Simulation summary

According to hybrid DFT (HSE06), a Sc-for-Hf substitution next to a Nb-for-Hf substitution in m-HfO2 (charge -1, spin 1/2, about C1 symmetry, nucleus: Nb with 7 O at 1.96 to 2.28 Å, part of the defect and with the most spin) (remark: transition-metal guests' couplings missed their lab check; much of the isotropic part may be the PAW potential's error; the PAW potential put a test molecule's isotropic part far off; the orbital term is left out, and may be large) has an isotropic part of the ⁹³Nb hyperfine tensor of -250 MHz.